Computed values

When GeHP in Cmc2_1, no. 36 is calculated with r²SCAN+rVV10, the calculated band gap is 1.56 eV.